First-principles data

crystal, space group, case, method, remark, D(E) averaged from about 0.4 eV below to about 0.4 eV above E_F [states/eV per atom]
Mo₂Sn₂S₇Se, P3m1, under an applied pressure of 1 GPa, HSE06, "doubtful: the average over energy may be far from the value at the Fermi level itself, and can even change the other way", 0.211
NbInF₃, Pm3̄m, using the VInF₃ cell parameters, PBEsol, "doubtful: a missing or small moment may come from starting with too little spin, or none", 0.978